According to PBE0-D3(BJ)/SMD//B3LYP-D4 with 12 explicit outer waters, [Ni(NH₃)₃(H₂O)₃]^2+ + NH₃ <=> [Ni(NH₃)₄(H₂O)₂]^2+ + H₂O (aqueous) (remark: the same calculation in ωB97M-V/SMD missed its lab check; the method's mean absolute error on like measurements is 2.2 log units) has a log10 of the stability constant at 25 °C of 2.1. According to RPBE on rescaled r2SCAN geometries, vacancy-trapped nitrogen in Nb (niobium) [Im3̄m] (vacancies in thermal equilibrium, N₂ partial pressure of 1 bar, neglecting compound formation) (remark: not checked against measurements) has a log10 of the equilibrium concentration of dissolved N in atoms per host atom at 100 °C of -7.2, a log10 of the equilibrium concentration of dissolved N in atoms per host atom at 400 °C of -5.4 and a log10 of the equilibrium concentration of dissolved N in atoms per host atom at 800 °C of -4.4. According to HSE06 on r2SCAN geometries, an O atom (bonded to 1 In, 1 Ga and 2 Zn at 1.91 to 2.13 Å) in amorphous InGaZnO_x (In/Ga/Zn molar ratio 3/1/2) (defect-free quenched configuration #2) (remark: such values missed their lab check; a learned potential made the glass) has a ¹⁷O C_Q of -2.26 MHz. At the PBEsol on r2SCAN geometries level, the model's 33 Zr atoms bonded to seven O in the monoclinic ZrO2(010) in a stack of m-ZrO₂(010) with TiN(001) top and bottom electrodes (remark: atoms' shifts narrowly missed their lab check; one small model of the interface; the stack has a lower, rebuilt form; the stack's own moments are left out; the shift's zero is unsure by a few tenths of an eV) shows an average initial-state Zr 3d XPS shift from the mean binding energy in the monoclinic ZrO₂(010) region 3–5.5 Å away from the metal of 0.11 eV, a minimum initial-state (IS) core-level shift ΔEIS of Zr 3d, with the mean binding energy 3 to 5.5 Å away from the metal in monoclinic ZrO₂(010) taken as zero of -0.36 eV and a max. initial-state Zr 3d BE shift vs. the mean line in m-ZrO₂(010) 3–5.5 Å from the metal of 0.41 eV. According to PW6B95-D3(BJ)//ωB97X-D3(BJ), the gas-phase abstraction RuF5 + SiCl3 → RuF4 + SiCl3F (remark: the same calculation in ωB97M-V missed its lab check on transition metals' reaction enthalpies) has a H(products) − H(reactants) at 298 K of -382.3 kJ mol⁻¹. At the ωB97M(2)//PBE0-D3(BJ) level, the gas-phase reaction SiH3(NMe2) + HF → SiH3F + HNMe2 (remark: not checked against measurements) shows a molar enthalpy of reaction, Δ_rH_m, at 298 K of -75.9 kJ mol⁻¹. At the transition-state theory on optB88-vdW//r2SCAN+rVV10 level, the reaction Ru(dmbd)(CO)3 → C9H9O3Ru* + H* (by C-H scission; Ru(dmbd)(CO)3 = tricarbonyl(2,3-dimethylbutadiene)ruthenium) at a full inhibitor layer of acetic acid (bound by AcOH → C2H3O2* + ½ H2; 7.6 per nm²) on bare Ru(0001) (1.57 nm² cell, gas at 10 Pa) (remark: not checked against measurements; from a constrained structure, not a true saddle; the inhibitors move aside, over an unknown barrier; with estimated vibrations) shows a log10(k/s⁻¹) from the adsorbed state at 250 °C of -39.5. According to rev-vdW-DF2, an ordered monolayer of the aminosilane C8H21NSi (O-H* + R-SiMe2(NMe2) → O-SiMe2R* + HNMe2, R = butyl) on α-quartz SiO2(0001) with 9.7 geminal silanols per nm² (remark: not checked against measurements; a small difference, which magnifies errors) has a differential reaction energy per molecule from 1.95 to 2.44 molecules/nm² (negative = favorable) of -0.8 eV and a differential reaction energy per molecule from 2.44 to 3.25 molecules/nm² (negative = favorable) of 0.6 eV. According to HSE06 (relaxed in HSE06), the fluorine-on-oxygen substitutional defect in amorphous indium-gallium-zinc oxide (In:Ga:Zn molar ratio of 2:2:1) (at an O site with original bond lengths of 1.83 and 1.99 Å (Ga–O) and 2.14 Å (In–O)) (remark: a learned potential made the glass; not checked against measurements; one site in one model) has a trap depth Ec − Et (+/-) of -0.79 eV. According to RPBE//rev-vdW-DF2, I atom transfer from adsorbed AlFI to the Al-terminated Al₃Ta(110) surface, leaving AlF* (remark: this method puts whole depositions too far uphill) has a reaction energy relative to isolated adsorbed species, without coadsorbate interactions of 0.28 eV. According to LC-ωPBE-D3(BJ)/SMD//B3LYP-D4, Si–Si bond cleavage in the silicon cluster model Si(SiH₃)₂(OH)-SiH₃ by HF₂⁻ in the presence of NH₄⁺ in aqueous solution (3 additional explicit water molecules, 1 M preassociated etchant, associative pathway) (remark: this method missed its lab check) has a Gibbs free energy of the reactant complex relative to the separated reactants at 25 °C of 24.2 kJ mol⁻¹, a Gibbs free energy of the first transition state (Si-F bond formation) relative to the separated reactants at 25 °C of 67.5 kJ mol⁻¹, a relative Gibbs energy of the intermediate adduct (25 °C, separated reactants taken as zero) of 35.0 kJ mol⁻¹, a ΔG‡ measured from the separated reactants at 25 °C (TS2: Si–Si scission and H transfer) of 105.4 kJ mol⁻¹ and a free energy of the product complex with respect to the isolated reactants at 25 °C of -62.0 kJ mol⁻¹. At the optB88-vdW//rev-vdW-DF2 level, Ti(N(CH₃)₂)4 → Ti(N(CH₃)₂)3 + N(CH₃)₂ (all species adsorbed, Al₃Ti(110), Al termination) (remark: the same calculation in rev-vdW-DF2 missed its lab check; the barrier may be too low, as DFT didn't follow the whole path) shows an Ea from the adsorbed reactant of 0.45 eV and a transition-state energy relative to the gas-phase reactant of -1.21 eV. According to DFT-r2SCAN, a freestanding 0.85-nm-thick (100)-oriented thin film of TiN (titanium nitride) [Fm3̄m] (number of atomic layers: 4, T: 300 K, transport axis: [011]) (remark: not checked against measurements) has a ballistic conductance per unit width of 13.9 G₀/nm, an area-normalized ballistic conductance of 1.28 ×10¹⁵ S/m², a Sharvin conductance per unit area relative to the bulk value of 1.01 and a conductivity relative to bulk at the same constant relaxation time of 0.858. At the harmonic transition-state theory on r2SCAN+rVV10//rev-vdW-DF2 level, the reaction Ti(CH3)2* → Ti(CH3)* + CH3* on Si-terminated C49-TiSi2(021) (axes a < c < b) (remark: the same calculation in rev-vdW-DF2 missed its lab check on barriers; a bond is so stretched that an adsorbate may be little more than its pieces; the path may not begin at the reactant's pose; DFT didn't follow the whole path) shows a decadic logarithm of the forward rate coefficient in s⁻¹ at 200 °C of 11.2, a decadic logarithm of the forward rate coefficient in s⁻¹ at 300 °C of 11.6 and a decadic logarithm of the forward rate coefficient in s⁻¹ at 400 °C of 11.8. At the rev-vdW-DF2 on r2SCAN+rVV10 geometries level, Ga/1H-WS₂ monolayer with one upper-face S monovacancy (one Ga atom, no substrate) (remark: the same calculation in r2SCAN+rVV10 missed its lab check) shows an Eb at the lowest-energy site, relative to the free atom (positive = bound) of 2.19 eV, an energy of the transition state for crossing the sheet, with the free atom as zero of 3.67 eV, a most favorable site energy, adatom on the perfect sheet as reference of -1.31 eV and an energy at the through-sheet saddle point with respect to an adatom on the defect-free sheet of 4.56 eV. According to DFT-r2SCAN, a Si vacancy near the interface of SiO2 on Si(001) (model 3) (3.3 Å into the Si from interface 2, at a site bonded to 4 Si) (remark: one site in one model; the defect moves or rebonds away from this site; a nearby site is lower; a lower state of another sort isn't counted; includes a wider rearrangement of the stack; the same calculation in HSE06 missed its lab check) has an effective correlation energy U_eff at charge state 0 of 0.97 eV. According to ωB97M-V/SMD//B3LYP-D4, the H₂PO₄⁻-induced splitting of the Si–N bond of the water-solvated silicon nitride cluster Si(NHSiH₃)₂(OH)-NHSiH₃ (associative pathway, 3 additional explicit waters, etchant concentration 1 mol/L) (remark: this method missed its lab check) has a Gibbs free energy of the reactant complex relative to the separated reactants at 25 °C of 13.9 kJ mol⁻¹, a Gibbs free energy of the first transition state (Si-O bond formation and H transfer) relative to the separated reactants at 25 °C of 53.3 kJ mol⁻¹, a relative Gibbs energy of intermediate 1 (adduct, 25 °C, separated reactants = 0) of 31.6 kJ mol⁻¹, a ΔG of the second intermediate vs. separated reactants (adduct, 25 °C) of 20.9 kJ mol⁻¹, a G_rel(TS2) at 25 °C (Si–N bond rupture, isolated reactants = 0) of 27.0 kJ mol⁻¹ and a free energy of the product complex with respect to the isolated reactants at 25 °C of -30.7 kJ mol⁻¹. According to transition-state theory on ωB97M-V//r2SCAN+rVV10, the reaction O-H* + MoOCl4 → O-MoOCl3* + HCl on amorphous TiO₂ surface bearing 4.1 OH groups per nm² (surface cell area 1.46 nm², p = 10 Pa) (remark: r2SCAN+rVV10 missed its lab check on sticking probabilities; a lower path may exist; one patch of a glass that a learned potential made; with estimated vibrations) has an Arrhenius Ea of the reaction from the adsorbed state at 250 °C of 0.64 eV, a log10(k/s⁻¹) from the adsorbed state at 250 °C of 6.5, a lg(k_rev/s⁻¹), T = 250 °C of 5.2 and a log10 of the reaction probability per surface collision at 250 °C of -0.4. At the r2SCAN+rVV10 level, the band of the bend of SiH bonded to B and two Si (mixed with the rock of BH2 bonded to two Si; the higher in wavenumber of 2 such; one mode per cell) at the reacting site after the step BH3(g) + H* → BH2* + H2(g) (at a surface Si atom) on H-terminated Si(001)-(2×1) (cell covering 2.4 square nanometres) (remark: not checked against measurements; this method's intensities are noisy on Si and Ge, and weak ones by twofold or more; the product may have lower forms) shows a per-cell infrared absorption intensity for light polarized normal to the surface of 0.0 km/mol. At the r2SCAN+rVV10 level, an m-ZrO₂ (1̄01) slab in vacuum (P21/c, 8 cation layers) (with 1 × (3 O → 2 N) substitution on each surface per 35 Å² cell) (remark: not checked against measurements) shows a surface stress f along the 5.23 Å cell axis (f > 0 for tension) of -0.20 N/m, a surface stress f⊥ (perpendicular to the 5.23 Å cell edge, positive for tension) of 0.13 N/m and an absolute off-diagonal component of the surface stress tensor, with one axis along the 5.23 Å cell edge of 0.00 N/m. At the r2SCAN+rVV10 level, monoclinic (P21/c) Hf0.5Zr0.5O2 with Ba on 6.25% of the cation sites and Ta on 12.5% of the cation sites (stress-free, one quasi-random Hf13Zr13Ta4Ba2O64 cell) (remark: not checked against measurements; the monoclinic phase is strongly distorted) shows a K_VRH of 189 GPa and a shear modulus (Voigt–Reuss–Hill average) of 77 GPa. At the r2SCAN-D4//ωB97X-D3(BJ) level, the gas-phase dissociative ionization e⁻ + MoHF2 → MoF2 + H⁺ + 2 e⁻ (remark: not checked against measurements) shows a thermodynamic energy threshold E_thr at 0 K of 16.26 eV. According to dielectric-dependent r2SCAN hybrid on r2SCAN geometries, the 60° perfect dislocation in BP (boron phosphide) [F4̄3m] (Burgers vector 1/2⟨110⟩, line along ⟨110⟩, glide plane (111), core structure: glide set, with a 5/7 ring and a single period, dipole array with cores 16 Å apart) (remark: not checked against measurements; the cell has little or no gap, so it may not be converged; an electronic state is unsure) has a mean line energy of the B and P cores, including core and elastic contributions of 2.132 eV/Å. According to DFT-PBEsol, Zn-substituted wurtzite AlN, 18.8% on cation sites, with 6.25% of N sites vacant to compensate (σ = 0, single SQS configuration, Al₃₉Zn₉N₄₅) (remark: the same calculation in r2SCAN+rVV10 missed its lab check) has an ordinary component of the high-frequency dielectric tensor, E ⊥ c of 4.96 and an optical dielectric constant along the c-axis of 5.34.